| formula | system | theory | remark | initial-state O 1s binding energy relative to the average for oxygen in the defect-free film [eV] | O 1s binding energy shift in the initial-state approximation, relative to the same atom without the defect [eV] |
|---|---|---|---|---|---|
| amorphous indium gallium zinc oxide with an atomic ratio of In:Ga:Zn = 1:1:4 | O atom (bonded to 1 Ga and 2 Zn; 2.82 Å from the defect) at interstitial H (charge +1; as a hydroxyl; nearest metals Zn at 2.4 Å, Zn at 2.4 Å, Zn at 2.4 Å, Zn at 2.6 Å and In at 2.7 Å) | DFT (r2SCAN) | not checked against measurements; a learned potential made the glass; includes a lasting rearrangement of the glass; without the cell's charged background, about 0.2 eV higher per unit of positive charge; with the core hole its sign may differ | 0.06 | -0.06 |
| amorphous ternary oxide containing indium and zinc in a mole ratio of 1 to 1 | O atom (bonded to 1 In and 3 Zn; 3.87 Å from the defect) at an O vacancy with one H 2.0 Å away (charge -1; as H on metal; the missing O was bonded to 3 In and 1 Zn; the metals nearest to the vacant site are Zn at 1.5 Å, In at 2.0 Å, In at 2.3 Å, In at 2.8 Å and In at 3.0 Å) | DFT (r2SCAN) | not checked against measurements; a learned potential made the glass; it may ionize in a larger cell; metals trap two of the electrons, and in HSE06 such forms are almost never as stable as charge +1; without the cell's charged background, about 0.2 eV higher per unit of positive charge; with the core hole its sign may differ | 0.05 | -0.06 |